[rev-vdW-DF2] adsorbed P atom on TiSi(210) with mixed Si–Ti termination, axes b < c < a, 1.0 P atoms/nm², most stable site: vibrational frequency of P in the fixed host (lowest of three modes) = 155 cm⁻¹, vibrational frequency of P in the fixed host (middle of three modes) = 223 cm⁻¹, vibrational frequency of P in the fixed host (highest of three modes) = 325 cm⁻¹
[PBEsol on HSE06 geometries] α-gallium mononitride, As incorporated on the N sublattice neighboring Fe incorporated on the Ga sublattice, charge +1, spin 2, about C3v symmetry, nucleus: N with 1 Fe at 1.91 Å and 3 Ga at 1.95 to 1.98 Å, 1.91 Å from the atom with the most spin, mean of 3 alike (remark: may be spin-contaminated): isotropic ¹⁴N hyperfine coupling a = 3.12 MHz, axial ¹⁴N hyperfine coupling b (A∥ = a + 2b) = 0.75 MHz, net spin on the atom (in its Voronoi cell) = 0.169 electrons
[PBEsol on HSE06 geometries] 3C-carborundum (F-43m), B incorporated on the C sublattice neighboring B incorporated on the C sublattice, 3C polytype, charge +1, spin 1/2, about Cs symmetry, nucleus: Si with 2 C at 1.83 to 1.84 Å and 2 B at 1.98 Å, 1.98 Å from the atom with the most spin (remark: probably depends on the cell's size): net spin on the atom (in its Voronoi cell) = 0.011 electrons
[HSE06 ΔSCF on r2SCAN+rVV10 geometries] amorphous HfO2 with 6.7 OH per nm², C atom (in C6H16HfN2; bonded to 2 H, N and C; one of 2 alike) of the adsorbed product of the step O-H* + O-Hf(NEtMe)3* → (O)2Hf(NEtMe)2* + HNEtMe (earlier: Hf(NEtMe)4 binds at O-H and loses NEtMe as HNEtMe), coverage 0.84 per nm² (remark: not checked against measurements; one small patch, and a learned potential made the glass; the product may have lower forms): core-level C 1s binding-energy shift (relative to C bonded to 2 H, N and C in gaseous Hf(NEtMe)4) = -0.71 eV
[r2SCAN ΔSCF on r2SCAN+rVV10 geometries] (0001)-oriented α-Al2O3 with its surface hydroxylated to 15.3 bridging OH per nm², surface O atom (bonded to H and 2 Al, and to Al of the adsorbate; donating 2 H bonds to O; 0.1 Å below the adsorbate-free surface's top heavy atom) beside the adsorbed product of the step O-AlMe(OiPr)* + O3 → O-AlMe(OCMe2-OOOH)* (earlier: AlMe2(OiPr) monomer binds at O-H and loses Me as CH4), surface concentration Γ = 0.73 nm⁻² (remark: its lab check passed, but had no case like this; the product may have lower forms): core-level O 1s binding energy (from the vacuum level of the adsorbate-free surface, calibrated to one measured line) = 535.90 eV, core-level O 1s binding-energy shift (relative to the substrate's own line) = 1.66 eV, initial-state part of the O 1s shift (relative to the substrate's own line) = 1.04 eV, final-state (screening) part of the O 1s shift (relative to the substrate's own line) = 0.62 eV
[r2SCAN+rVV10] H-terminated Si(100)-(2×1) (one H per dimer atom), band of the antisymmetric deformation of CH3 bonded to C (2 modes per cell) at the reacting site after the step Si-H* + Si(nPr)Cl3 → Si-Si(nPr)Cl2* + HCl, 1.2 nm² surface cell (remark: not checked against measurements; the product may have lower forms): infrared intensity (per cell, field normal to the surface) = 5.4 km/mol
[RPBE//rev-vdW-DF2] the reaction SiH4* → SiH3* + H* on Mo(321) precovered with 7.2 Cl per nm², 1.11 nm² cell (remark: the clean surface's value is doubtful): energy of the transition state less that on the clean surface, both relative to the gas = 1.82 eV
[r2SCAN] amorphous ternary oxide containing gallium and zinc in a mole ratio of 1 to 1, O atom (bonded to 1 Ga and 2 Zn; 3.07 Å from the defect) at an O vacancy (charge +2; the missing O was bonded to 2 Ga and 1 Zn; nearest metals Zn at 1.6 Å, Ga at 2.2 Å, Ga at 2.6 Å, Zn at 3.2 Å and Ga at 3.3 Å) (remark: not checked against measurements; a learned potential made the glass; includes a lasting rearrangement of the glass; without the cell's charged background, about 0.2 eV higher per unit of positive charge; with the core hole its sign may differ): initial-state O 1s binding-energy shift (relative to its element's mean in the defect-free film) = -0.45 eV, initial-state O 1s binding-energy shift (relative to the same atom without the defect) = -0.08 eV
[PBE0-D3(BJ)/SMD//B3LYP-D4] wet chemical oxidation of the Si-Si bond of SiH2F-SiH3 (Si cluster model) with aqueous H2SO5, microsolvated by 3 additional waters, 1 M etchant with its components preassociated, oxidation via a stepwise route (remark: this method missed its lab check): Gibbs energy barrier at 25 °C (largest rise from the reactants or any minimum reached first) = 81.0 kJ/mol, log10 of the Eyring rate per bond in s⁻¹ (25 °C, 1 mol/L of preassociated etchant) = -1.4
[r2SCAN on HSE06 geometries] monoclinic ZrO2 (P21/c), Cl on O's site next to F on O's site, charge +1, spin 1/2, on the O site with 3 Zr at a mean 2.09 Å and the O site with 3 Zr at a mean 2.09 Å, about C1 symmetry, nucleus: Zr with 7 O at 2.05 to 2.26 Å, 3.23 Å from the atom with the most spin: net spin on the atom (in its Voronoi cell) = 0.055 electrons
[r2SCAN] tetragonal Ti2CN (I41/amd), Ge diffusing by the vacancy mechanism, ordered compound, not a random alloy, X_Ti–V_Ti pair (X = migrating atom) (remark: this method missed its lab check; diffusion in real samples may be far faster): activation energy of diffusion with equilibrium vacancies (against bulk Ti) = 9.26 eV
[HSE06 on r2SCAN geometries] amorphous In-Ga-Zn-O (In:Ga:Zn = 4:1:1), Ga atom (bonded to 6 O; to 5 O without the defect; 2.66 Å from the defect) at interstitial H (charge +1; as a hydroxyl; nearest metals Ga at 2.7 Å, In at 2.7 Å, In at 2.8 Å, In at 2.9 Å and In at 3.0 Å) (remark: such values missed their lab check; a learned potential made the glass; includes a lasting rearrangement of the glass): quadrupole coupling C_Q of ⁷¹Ga = 7.3 MHz
[HSE06 ΔSCF on r2SCAN geometries] alpha-quartz SiO2 (P3221), N on O's site next to Zr on Si's site, charge +1, atom: O with 1 N at 1.47 Å, 1 Si at 1.67 Å and 1 Zr at 2.66 Å, 1.4 Å from the defect (remark: such values missed their lab check): core-level O 1s binding-energy shift (relative to the perfect crystal) = 1.17 eV
[r2SCAN] amorphous ternary oxide containing gallium and zinc in a mole ratio of 5 to 1, Ga atom (bonded to 4 O; 3.40 Å from the defect) at an O vacancy with one H 2.9 Å away (charge -1; as H on metal; the missing O was bonded to 3 Ga; the metals nearest to the vacant site are Ga at 1.6 Å, Ga at 1.6 Å, Ga at 2.1 Å, Ga at 3.4 Å and Ga at 3.4 Å) (remark: such values missed their lab check; a learned potential made the glass; metals trap two of the electrons): quadrupole coupling C_Q of ⁷¹Ga = 15.4 MHz, field-gradient asymmetry η = 0.65
[HSE06] Zn on Si's site near the interface of amorphous SiO2 on amorphous InGaZnO4, 1.0 Å into the amorphous SiO2 from interface 1, at a site bonded to 4 O (remark: one site in one model; one charge is only metastable; includes a wider rearrangement of the stack; involves a charge at which the stack's own anions bond to each other; not converged with the cell's size; this method missed its lab check): transition level above valence band of amorphous InGaZnO4 (+1/0) = 2.99 eV, transition level below conduction band of amorphous InGaZnO4 (+1/0) = -0.36 eV, transition level above valence band of amorphous SiO2 (+1/0) = 3.43 eV, transition level below conduction band of amorphous SiO2 (+1/0) = 4.04 eV
[rev-vdW-DF2] Al3Ta(110) surface reaction TaI2* → TaI* + I* (Al-terminated slab, 17.2 at./nm² of preadsorbed Al), supercell area of 1.4 nm² (remark: this method puts whole depositions too far uphill; the surface itself rearranges; an adsorbed state may be short-lived; the products may have a lower form, or attract): reaction energy (each species adsorbed separately) = 0.36 eV
[RPBE on r2SCAN geometries] cubic TaC (tantalum(IV) carbide) (Fm-3m), Nb at an interstitial site (remark: not checked against measurements): solution energy (against bulk Nb) = 11.42 eV
[r2SCAN] amorphous In-Ga-Zn-O (In:Ga:Zn = 5:1:6), O atom (bonded to 4 Zn at 1.89 to 2.04 Å), pristine structure from quench run 7 (remark: such values missed their lab check; a learned potential made the glass): quadrupole coupling C_Q of ¹⁷O = 1.70 MHz, field-gradient asymmetry η = 0.10
[r2SCAN + T-matrix and Boltzmann transport] cubic ZnTe (zinc telluride) (F-43m), Te vacancy, charge state +2, free-carrier scattering neglected, defect concentration 1 × 10²⁰ cm⁻³ (remark: this method missed its lab check on dopants that give free carriers; the defect's scattering is probably a little low; a lower structure may have been missed; this charge state may not be the stable one): mean phonon-defect scattering rate (0.5 THz) = 1.2 ns⁻¹, mean phonon-defect scattering rate (1 THz) = 33 ns⁻¹, mean phonon-defect scattering rate (1.5 THz) = 100 ns⁻¹, mean phonon-defect scattering rate (2 THz) = 100 ns⁻¹
[RPBE on r2SCAN geometries] Ag (Fm-3m), Cu on Ag's site (remark: not checked against measurements): solution energy (against bulk Cu) = 0.35 eV
[rev-vdW-DF2] bare θ-TaN(0001), ending in Ta, ordered monolayer of the phosphonic acid C4H11O3P (R-PO(OH)2 → RPO3H* + ½ H2, R = butyl) (remark: not checked against measurements; the uncoated surface has a lower, rebuilt form; a small difference, which magnifies errors; at one density or more, a head's P has sunk onto the metal, so it's no plain phosphonate; at one density or more, a proton has passed between the heads, so the equation gives their average form): reaction energy per added molecule (on going from 3.84 to 4.48 per nm², negative if favourable) = -2.0 eV
[r2SCAN] 4H-SiC (P63mc) with Tl on 2.78% of the Si sites (1.3×10²¹ cm⁻³), periodic array of neutral dopants, site beside 4 C (hexagonal), at the undoped r2SCAN lattice, a competing form, moved to the site beside 4 C (quasi-cubic), site symmetry 3m (remark: not checked against measurements): energy relative to the preferred form with site symmetry 3m = 0.10 eV, mean nearest-neighbor distance of Tl = 2.162 Å, shortest nearest-neighbor distance of Tl = 2.133 Å, longest nearest-neighbor distance of Tl = 2.172 Å, displacement of Tl from the lattice site = 0.06 Å, magnetic moment per dopant = 0.78 μB
[transition-state theory with Eckart tunneling on ωB97M-V//ωB97X-D3(BJ)] gas-phase ligand-exchange reaction GeH2Cl2 + AlH3 → GeH3Cl + AlH2Cl (remark: not checked against measurements; overstated, as the saddle lies below the reactants): log10 of the rate constant in cm³ molecule⁻¹ s⁻¹ (100 °C, high-pressure limit) = -12.4, log10 of the rate constant in cm³ molecule⁻¹ s⁻¹ (200 °C, high-pressure limit) = -12.6, log10 of the rate constant in cm³ molecule⁻¹ s⁻¹ (300 °C, high-pressure limit) = -12.7, log10 of the rate constant in cm³ molecule⁻¹ s⁻¹ (400 °C, high-pressure limit) = -12.7
[PBEsol on rescaled r2SCAN geometries] tetragonal TaP (tantalum monophosphide) (I41md), free-standing [100] NW (diameter 2.05 nm), wire stoichiometry Ta35P35, 70 atoms in the 1D unit cell (remark: partly reconstructed from the ideal cut): density of states at the Fermi level = 0.500 states/(eV atom)
[HSE06] Ga_Al centre near the interface of Al2O3-capped Al0.25Ga0.75N(0001), 1.7 Å into amorphous Al2O3 from interface 1 (Ga face, (0001), of Al0.25Ga0.75N), site bonded to 5 O (remark: one site in one model): net spin moment (charge state -1) = 1 μB, length of the Ga atom's shortest bond, to O (charge state -1) = 1.900 Å, intrinsic atomic orbital (IAO) charge of the Ga atom (charge state -1) = 0.86 e, largest Hirshfeld spin of one atom, on Ga (charge state -1) = 0.36 μB
[r2SCAN+rVV10] (0001)-oriented wurtzite-type Ga0.67Sc0.33N between Zr(0001) electrodes at zero bias, 8-cation-plane film with zigzag chains of the minority cation, hcp Zr strained to the film lattice, single domain, counting planes from the interface P is directed away from (remark: not checked against measurements; an interface reacted): out-of-plane polar cation-anion offset in cation plane 2 = 0.59 Å, out-of-plane polar cation-anion offset in cation plane 3 = 0.58 Å, out-of-plane polar cation-anion offset in cation plane 4 = 0.59 Å, out-of-plane polar cation-anion offset in cation plane 5 = 0.60 Å, out-of-plane polar cation-anion offset in cation plane 6 = 0.62 Å, out-of-plane polar cation-anion offset in cation plane 7 = 0.65 Å
[r2SCAN] amorphous In-Ga-Zn-O (In:Ga:Zn = 1:1:2), Zn atom (bonded to 4 O; 3.29 Å from the defect) at interstitial H (charge -1; as a hydroxyl; nearest metals Zn at 2.5 Å, Zn at 2.5 Å, Zn at 2.7 Å, Ga at 2.8 Å and In at 3.1 Å) (remark: not checked against measurements; a learned potential made the glass; it may ionize in a larger cell; metals trap two of the electrons, and in HSE06 such forms are almost never as stable as charge +1; includes a lasting rearrangement of the glass; without the cell's charged background, about 0.2 eV higher per unit of positive charge; with the core hole its sign may differ): initial-state Zn 1s binding-energy shift (relative to its element's mean in the defect-free film) = 0.12 eV, initial-state Zn 1s binding-energy shift (relative to the same atom without the defect) = -0.40 eV
[LAK on r2SCAN geometries] amorphous In-Ga-Zn-O (In:Ga:Zn = 1:3:6), Zn atom (bonded to 4 O and 1 H; to 4 O without the defect; 1.84 Å from the defect) at interstitial H (charge -1; as H on metal; nearest metals Zn at 1.6 Å, Zn at 1.8 Å, Zn at 2.6 Å, Ga at 2.9 Å and Ga at 3.4 Å) (remark: such values missed their lab check; a learned potential made the glass; usually not the lowest form at this charge; includes a lasting rearrangement of the glass): quadrupole coupling C_Q of ⁶⁷Zn = 31.9 MHz
[r2SCAN] Mo-doped Rh(111)/bcc Ta(110) coincidence interface, substitution at the most compressed Rh site, one solute atom every 0.75 nm², surface cells coinciding 6:5, rotation angle 19.5°, Ta strained -0.4%/-2.4% (remark: not checked against measurements; an idealized interface, with no sites tried inside the Ta): segregation energy from a substitutional site in bulk Rh (negative if bound) = 0.14 eV
[LDA + Landauer transport] Co at the (21-31) twin boundary in hcp Ru, substituting for Ru, 1.07 solute atoms per nm² (remark: the same calculation in r2SCAN missed its lab check on pure metals' clean boundaries; what a magnetic solute adds depends strongly on the functional; the functionals differ on the solute's moment; may not be converged; its magnetic state is unsure): specific resistance added to the clean boundary's = 0.002 fΩ m², specific resistance = 0.761 fΩ m², mean electron reflection probability = 53.6 %, Landauer conductance per area = 0.7039 ×10¹⁵ S/m²
[harmonic transition-state theory on r2SCAN+rVV10//rev-vdW-DF2] the reaction Al(CH3)2Cl* → Al(CH3)Cl* + CH3* on Al-terminated θ-CuAl2(001) precovered with 2.2 Me-amd per nm², 1.83 nm² cell, Me-amd: N,N'-dimethylacetamidinate (remark: the same calculation in rev-vdW-DF2 missed its lab check on clean surfaces' barriers; the layer has a lower arrangement that the search missed; the barrier may be too high, as the path starts above the reactants' lowest state; counts from the reactant's rearranged layer; the top may be too high, as its layer is in a higher form than the reactant's; may be too fast, as any rise to the separated fragments isn't counted): log10 of the reaction probability per collision from the gas (300 °C, if the layer doesn't block it) = -0.2
[transition-state theory with Eckart tunneling on PBE0-D3(BJ)//ωB97X-D3(BJ)] gas-phase protolysis Pt(CH3)CpCl2 + HCl → PtCpCl3 + CH4 (remark: the same calculation in ωB97M-V missed its lab check on rates): log10 of the rate constant in cm³ molecule⁻¹ s⁻¹ (100 °C, high-pressure limit) = -34.9, log10 of the rate constant in cm³ molecule⁻¹ s⁻¹ (200 °C, high-pressure limit) = -30.2, log10 of the rate constant in cm³ molecule⁻¹ s⁻¹ (300 °C, high-pressure limit) = -27.1, log10 of the rate constant in cm³ molecule⁻¹ s⁻¹ (400 °C, high-pressure limit) = -24.9